formula, space group, case, method, result
Nb17ReN18, R3m, -, HSEsol, N(E) within ~0.4 eV of E_F 0.101 states/eV per atom
Nb4O5, P42/nmc, "(001) surface, 7.2 Å film", r²SCAN, work function φ 4.14 eV
ZrTi3NbN5, R3m, "neutral Nb vacancy, 40-atom cell, from the pure elements", GGA-PBEsol, energy of formation 1.69 eV
TiPt4Se5Te5, P3m1, "Br substitutional on Te (site 2 of 5), substituted fraction x = 1/15", rVV10, N(E) within ~0.4 eV of E_F 0.459 states/eV per atom; spin polarization near the Fermi level 6.48 %; total magnetic moment per cell 0.426 μ_B; largest single-site spin moment (m_max) 0.150 μ_B